First-principles data

* Ba7CaMn4Fe4O24 (R3m), neutral O vacancy defect, O-rich: r²SCAN formation energy 0.50 eV
* Cu4CdP10 (R3m), neutral Cu vacancy defect, Cu-rich: r²SCAN formation energy 1.54 eV
* alpha-NaFeO2-type SrHfN2, neutral N vacancy defect, N-rich: r²SCAN formation energy 2.61 eV
* Li2CoSn3O8 (R-3m), neutral O vacancy, O-rich: r²SCAN formation energy 4.20 eV
* Mg7SiN6 (Ibam), neutral N vacancy defect, N-rich: r²SCAN formation energy 3.85 eV
* K3AuTe (Cmcm), neutral K vacancy defect, K-rich: r²SCAN formation energy 2.63 eV
* PdInSb (F-43m), neutral Sb vacancy, Sb-rich: r²SCAN formation energy 0.95 eV
* GeSiTe3 (P-1), neutral Ge vacancy, Ge-rich: r2SCAN+rVV10 formation energy 1.51 eV
* Bi2MgTe4 (R-3m), neutral Te vacancy defect, Te-rich: r²SCAN formation energy 1.81 eV
* Sr3Ga3N5 (C2/c), neutral N vacancy defect, N-rich: r²SCAN formation energy 2.01 eV
* CuAu II, neutral Cu vacancy defect, Cu-rich: r²SCAN formation energy 0.45 eV
* RuTaO4 (I41md), neutral O vacancy, O-rich: r²SCAN formation energy 4.79 eV
* Cu4P3Se4 (P-1), neutral Cu vacancy defect, Cu-rich: r²SCAN formation energy 0.13 eV
* Ba2YInSe5 (Cmc21), neutral Se vacancy, Se-rich: r2SCANh formation energy 2.11 eV
* Ba2InSbSe5 (Cmc2_1), neutral Se vacancy defect, Se-rich: r2SCAN+rVV10 formation energy 2.12 eV
* cubic SrRuO3 (Pm-3m), neutral O vacancy defect, O-rich: r²SCAN formation energy 3.17 eV